First-principles data

We ran HSE06 on Ga3In2P2Sb3 (I-4m2) and found that its computed E_gap is 0.3 eV.

We ran PBEsol+SOC on NdIrSb (I41md) and found that its computed E_gap is 0.0 eV.

When MgCd2Zn4Te7 (R3m) ((0001) in-plane biaxial strain of -0.75%) is calculated with HSE06, the computed E_gap is 1.8 eV.

When SnPb2Si13 (P-42m) is calculated with HSE06, the computed E_gap is 0.3 eV.

We ran rMS-RPBEl on YSi2 (C2/c) (with the lattice vectors of NpSi2) and found that its computed E_gap is 0.0 eV. In the lab, unstrained YSi2 (phase not stated) shows a band gap of 0 eV (metallic, no gap).

When BaGe4O9 (P321) (+1.6% biaxial strain in the (11-20) plane, other dimensions held) is calculated with HSE06, the computed E_gap is 5.0 eV.

We ran HSE06 on Ta2TiSiC4 (P3m1) (+2% (10-10) biaxial strain, out-of-plane dimension fixed) and found that its computed E_gap is 0.0 eV.

We ran PBEsol on Fe3Al (Fm-3m) (+2% (111) biaxial strain, out-of-plane dimension fixed) and found that its computed E_gap is 0.0 eV. Measurements on unstrained Fe3Al (Fm-3m) find a band gap of 0 eV (metallic, no gap).

When KYbSe2 (P63/mmc) is calculated with PBE0 (remark: 4f levels left out), the computed E_gap is 3.6 eV.

We ran HSE12 on Cd2Hg4S3Se3 (Cm) and found that its computed E_gap is 0.9 eV.

When BiY2FeO6 (R3) is calculated with PBEsol+DMFT (remark: not the ground state), the computed E_gap is 3.3 eV.

When C2H12Ga2N2 (P21/c) (pressurized to 1 GPa) is calculated with HSE06+D3, the computed E_gap is 6.0 eV.

We ran GAM on TaW7 (Immm) and found that its computed E_gap is 0.0 eV.

When stannite Cu2CdSnS4 (I-42m) (uniaxially strained by +1% along [110], zero transverse strain) is calculated with HSE06, the computed E_gap is 1.2 eV. Experiment gives unstrained Cu2CdSnS4 (stannite, I-42m) a band gap of 1.24 eV (300 K, direct, average or recommended value).

We ran HSE06 on Ag3SbO4 (C2/c) (with the lattice vectors of Ag3AsO4) and found that its computed E_gap is 0.7 eV.

When Ba2HfGeO6 (P4/mmm) is calculated with r²SCAN, the computed E_gap is 2.2 eV.